DFT results

Task: estimate the HSE06 result for Rb₄RuO₄ in C2/m.
Answer: total magnetic moment per atom 0.22 μB/atom

Q: What does PBEsol+SOC give for VAu₂ in Immm (remark: not the ground state)?
A: The total magnetic moment per atom is 0.54 μB/atom.